First-principles data

- cristobalite-like GeSe2 [I-42d], F on Se's site: DD-RSH-CAM (remark: this method missed its lab check) transition level above valence band (+1/0) 1.20 eV, transition level below conduction band (+1/0) 1.68 eV, transition level above valence band (0/-1) 1.48 eV, transition level below conduction band (0/-1) 1.40 eV